Calculated properties

(110) tetragonal Pd4NiIn5 surface [P4/mmm], film thickness 6.8 Å; r2SCAN; calculated band gap 0.00 eV
B2 CoGa [Pm-3m], mercury atom occupying a gallium lattice site (Hg_Ga), substituted fraction x = 1/16; HISS; density of states within about 0.4 eV of the Fermi energy 0.236 states/eV per atom
(010) monoclinic ordered In0.5Ga0.5As0.75Sb0.25 surface [Cm], film thickness 8.4 Å; r2SCAN; E_vac − E_VBM 5.07 eV
2H-YCuO2 [P6_3/mmc]; HSE06; calculated widest gap in the density of states around EF 4.001 eV; calculated E_LUMO − E_HOMO 4.001 eV [observed: YCuO2 (phase not stated): optical gap = 3.5 eV]
CoPt3 [R-3m], (10-10) surface, 7.8 Å film; PBEsol; density of states within about 0.2 eV of the Fermi energy 1.333 states/eV per atom; spin polarization P close to the Fermi level -20.47 %; largest single-site spin moment (m_max) 2.065 μB
Ga2Al4AsSb5 [C2], neutral Sb vacancy (site 1 of 5), 36-atom cell, from the pure elements; r2SCAN+D3(BJ)-ATM (remark: doubtful: it includes the strain energy of another functional's geometry); E_form 3.70 eV
monoclinic ordered ZnGeSb1.5P0.5 [C2]; r2SCAN; formation energy -0.08 eV atom⁻¹
rhombohedral Ti2Ru3Sb2 [R3m]; r2SCAN+SOC; CBM effective mass 0.69 m0
cubic UNi4In [F-43m], germanium atom occupying an indium lattice site (Ge_In), substituted fraction x = 1/4; LDA; density of states within about 0.4 eV of the Fermi energy 1.746 states/eV per atom; largest single-site spin moment (m_max) 0.002 μB
cubic PdAgTl2Cl6 [Fm-3m], zinc atom occupying a thallium lattice site (Zn_Tl), substituted fraction x = 1/8; HSE06; energy of substitution 2.96 eV
cubic IrPt3 [Pm-3m], neutral iridium vacancy (V_Ir), 32-atom simulation cell, Ir-rich chemical potentials; BEEF-vdW (remark: doubtful: it includes the strain energy of another functional's geometry); E_form 0.34 eV
cubic YZr3N4 [Pm-3m], neutral nitrogen vacancy (V_N) (next to 6 Zr), supercell size: 32 atoms; HSE06; density of states within about 0.4 eV of the Fermi energy 0.264 states/eV per atom